Calculations on gold diffusing by the vacancy mechanism in CMo (P-6m2, #187) (replacing molybdenum, with a molybdenum-site vacancy as its partner) with r2SCAN (remark: not checked against measurements) yield an impurity–vacancy binding energy (positive if attractive) of 1.14 eV.

Calculations on zirconium diffusing by the vacancy mechanism in B2Ta (P6/mmm, #191) (replacing tantalum, with a tantalum-site vacancy as its partner) with RPBE on r2SCAN geometries (remark: not checked against measurements) yield an impurity–vacancy binding energy (positive if attractive) of 0.00 eV.